First-principles data

Crystal & Space group & Case & Method & Result \\
\hline
YAlSn & P$\bar{6}$m2 & - & SCAN & mean atomic volume 23.6 Å³ per atom \\
CuAuAl$_{2}$O$_{4}$ & P$\bar{6}$m2 & (1+1) SL & r2SCAN & formation energy from the elements -2.23 eV per atom \\
K$_{2}$Mg$_{2}$AsP & P2$_{1}$/m & (2+2) SL & PET-OMAD-S (machine-learned potential) & mean atomic volume 25.4 Å³ per atom \\
Pb$_{2}$AlTaO$_{6}$ & Fm$\bar{3}$m & - & OFR2 & effective mass of electrons 0.27 m_0 \\
In$_{2}$SnO$_{5}$ & Cmcm & - & HSE06 & calculated minimum vertical band gap 3.036 eV \\
In$_{4}$Sb$_{3}$Se & I$\bar{4}$2m & - & PBEsol & electronic DOS in a window of about ±0.4 eV centered on the Fermi energy 0.297 states/eV per atom; arithmetic mean of the Voigt and Reuss shear moduli 10.58 GPa; Hill-averaged Young's modulus 29.13 GPa; second-order elastic constant C$_{11}$ 52.41 GPa; second-order elastic constant C$_{12}$ 34.48 GPa; second-order elastic constant C$_{13}$ 33.31 GPa \\
TlInSeCl6 & I-4 & -1.6% uniaxial strain along [001] & DD-RSH-CAM & calculated minimum vertical band gap 3.775 eV \\
LuZr$_{2}$N$_{3}$ & I4/mmm & - & r2SCAN & mean atomic volume 12.4 Å³ per atom \\
TaW & P2$_{1}$/m & - & LDA & electronic DOS in a window of about ±0.2 eV centered on the Fermi energy 0.691 states/eV per atom; average Fermi velocity 5.938 10⁵ m/s; unscreened plasma energy averaged over polarisation directions 7.986 eV; ρ × λ (directional average) 6.494 10⁻¹⁶ Ω m² \\
Cs2NaIrF6 & Fm-3m & - & PET-MAD-S 1.6 (machine-learned potential) & formation energy from the elements -2.56 eV per atom \\
Hf$_{6}$TeSe$_{3}$ & Amm2 & - & rVV10 & bulk modulus K 56 GPa \\
ReIr$_{3}$ & P6$_{3}$/mmc & - & r2SCAN & volumetric mass density 22.23 g/cm³; average nearest-neighbor distance ⟨d$_{NN}$⟩ 2.695 Å; a-axis lattice constant 5.487 Å; c-axis lattice parameter 4.371 Å; mean distance between the rhenium site and the 12 closest atoms 2.719 Å \\
LaScPt$_{2}$ & Amm2 & - & HISS & calculated energy band gap 0.00 eV \\
ScZr$_{3}$N$_{4}$ & Pm$\bar{3}$m & - & r2SCAN & electronic DOS in a window of about ±0.2 eV centered on the Fermi energy 0.284 states/eV per atom \\
I$_{3}$F & Cmc2$_{1}$ & - & rVV10 & formation energy from the elements -0.81 eV per atom \\
TaNb$_{2}$AlB$_{8}$ & P6/mmm & - & PET-OMAD-S (machine-learned potential) & formation energy from the elements -0.59 eV per atom \\